Simulation summary

| Compound | Space group | System | Theory | Result |
|---|---|---|---|---|
| Hf3Ni3Sb4 | I-43d | - | HSE06 hybrid DFT | calculated band gap 0.8 eV |
| cubic spinel CdIn2O4 | - | - | G0W0@r²SCAN (with r²SCAN's spin-orbit coupling added) | calculated least direct gap by G0W0 with spin-orbit coupling 2.91 eV; calculated excess of the least direct gap over the band gap by G0W0 with spin-orbit coupling 0.08 eV |
| La2PdCu5 | Cmcm | (150) surface | r2SCAN meta-GGA | surface energy 1.0 J/m2 |
| Ti4TaIr3 | Im-3m | - | r2SCAN meta-GGA | volume 15 Å³/atom |